{"compound": "Zr3NbN3(001) slab", "space_group": "Cmcm, No. 63", "system": "film thickness 9.2 Å", "method": "r2SCAN", "mean density of states in a window of roughly ±0.2 eV centred on EF [states/eV per atom]": 0.514}
{"compound": "La3BiS2(11-20) slab", "space_group": "P-3m1, No. 164", "system": "film thickness 4.3 Å", "method": "vdW-DF-C09", "remark": "doubtful", "mean density of states in a window of roughly ±0.2 eV centred on EF [states/eV per atom]": 0.674}
{"compound": "Fe2NiAs", "space_group": "I4/mmm, No. 139", "method": "TM", "mean density of states in a window of roughly ±0.2 eV centred on EF [states/eV per atom]": 0.512, "average vF [10⁵ m/s]": 3.603, "spin polarization near the Fermi level [%]": -0.77, "largest local spin magnetic moment μ_spin [Bohr magnetons]": 2.599}
{"compound": "PdIn2(010) slab", "space_group": "Fddd, No. 70", "system": "film thickness 9.8 Å", "method": "WC", "mean density of states in a window of roughly ±0.2 eV centred on EF [states/eV per atom]": 0.373}
{"compound": "ScZr2Bi(010) slab", "space_group": "Cmcm, No. 63", "system": "film thickness 10.4 Å", "method": "r2SCAN", "mean density of states in a window of roughly ±0.2 eV centred on EF [states/eV per atom]": 1.152}
{"compound": "ordered Ba0.75Sr0.25(11-20) slab", "space_group": "P-6m2, No. 187", "system": "film thickness 6.4 Å", "method": "rev-vdW-DF2", "mean density of states in a window of roughly ±0.2 eV centred on EF [states/eV per atom]": 1.805}
{"compound": "CuInSn(101) slab", "space_group": "P4_2/mmc, No. 131", "system": "film thickness 14.6 Å", "method": "PBEsol", "remark": "doubtful", "mean density of states in a window of roughly ±0.2 eV centred on EF [states/eV per atom]": 0.374}
{"compound": "Nb2Ru", "system": "(001)-oriented slab, ~10 Å thick, outermost Nb replaced by Ta", "method": "MS0", "mean density of states in a window of roughly ±0.2 eV centred on EF [states/eV per atom]": 1.358}
{"compound": "Hf3BSe3(010) slab", "space_group": "P2_1/m, No. 11", "system": "film thickness 8.9 Å", "method": "r2SCAN", "mean density of states in a window of roughly ±0.2 eV centred on EF [states/eV per atom]": 0.309}
{"compound": "AuCu2Sn3(11-20) slab", "space_group": "R-3, No. 148", "system": "film thickness 10.9 Å", "method": "r2SCAN", "mean density of states in a window of roughly ±0.2 eV centred on EF [states/eV per atom]": 0.380}
{"compound": "HfZr4Zn", "space_group": "P4/mmm, No. 123", "method": "PBEsol", "mean density of states in a window of roughly ±0.2 eV centred on EF [states/eV per atom]": 1.209}
{"compound": "Ti2CuAl", "space_group": "P2_1/m, No. 11", "method": "PBEsol", "mean density of states in a window of roughly ±0.2 eV centred on EF [states/eV per atom]": 0.747}
{"compound": "tolbachite (CuCl2)", "system": "2D sheet, 5 monolayers", "method": "rev-vdW-DF2", "mean density of states in a window of roughly ±0.2 eV centred on EF [states/eV per atom]": 0.416, "spin polarization near the Fermi level [%]": -11.51, "largest local spin magnetic moment μ_spin [Bohr magnetons]": 0.461}
{"compound": "Fe3Pt(10-10) slab", "space_group": "P6_3/mmc, No. 194", "system": "film thickness 11.2 Å", "method": "HSE06", "remark": "doubtful: the cells may be in different spin or electronic states, so their differences needn't come from the stated change", "mean density of states in a window of roughly ±0.2 eV centred on EF [states/eV per atom]": 0.305, "spin polarization near the Fermi level [%]": -17.46, "largest local spin magnetic moment μ_spin [Bohr magnetons]": 3.452}
{"compound": "Pd8SbP2(100) slab", "space_group": "C2/m, No. 12", "system": "film thickness 10.6 Å", "method": "r2SCAN", "remark": "doubtful", "mean density of states in a window of roughly ±0.2 eV centred on EF [states/eV per atom]": 0.368}
{"compound": "Ca6O5F", "space_group": "C2/m", "system": "(010) surface, 10.1 Å film", "method": "r2SCAN", "mean density of states in a window of roughly ±0.2 eV centred on EF [states/eV per atom]": 0.182}
{"compound": "half-Heusler CePtBi", "method": "r2SCAN", "mean density of states in a window of roughly ±0.2 eV centred on EF [states/eV per atom]": 0.297, "average vF [10⁵ m/s]": 0.818, "spin polarization near the Fermi level [%]": 96.91, "largest local spin magnetic moment μ_spin [Bohr magnetons]": 0.936}
{"compound": "Ag4SnSe5", "system": "(001) film, about 8 Å thick, with Pb for the outermost Sn", "method": "SOGGA", "mean density of states in a window of roughly ±0.2 eV centred on EF [states/eV per atom]": 0.709}
{"compound": "VO(001) slab", "space_group": "P4/nmm, No. 129", "system": "film thickness 13.4 Å", "method": "r2SCAN", "remark": "doubtful", "mean density of states in a window of roughly ±0.2 eV centred on EF [states/eV per atom]": 0.377, "spin polarization near the Fermi level [%]": 22.37, "largest local spin magnetic moment μ_spin [Bohr magnetons]": 1.911}
{"compound": "Ru4Ir5(100) slab", "space_group": "I4/mmm, No. 139", "system": "film thickness 8.1 Å", "method": "PBEsol", "mean density of states in a window of roughly ±0.2 eV centred on EF [states/eV per atom]": 1.260}
{"compound": "ZrSnS2Te2", "space_group": "Pm, No. 6", "method": "r2SCAN", "mean density of states in a window of roughly ±0.2 eV centred on EF [states/eV per atom]": 0.256}
{"compound": "Co3PdNi2", "space_group": "P4/mmm", "method": "vdW-DF2", "mean density of states in a window of roughly ±0.2 eV centred on EF [states/eV per atom]": 1.186, "spin polarization near the Fermi level [%]": -76.44, "largest local spin magnetic moment μ_spin [Bohr magnetons]": 1.725}
{"compound": "ordered YGa0.2Al0.8(110) slab", "space_group": "P4/mmm, No. 123", "system": "film thickness 5.0 Å", "method": "r2SCAN", "mean density of states in a window of roughly ±0.2 eV centred on EF [states/eV per atom]": 0.733}
{"compound": "WReS3Se", "space_group": "Cm, No. 8", "system": "2D sheet, 2 monolayers", "method": "r2SCAN+D3(BJ)", "mean density of states in a window of roughly ±0.2 eV centred on EF [states/eV per atom]": 0.465}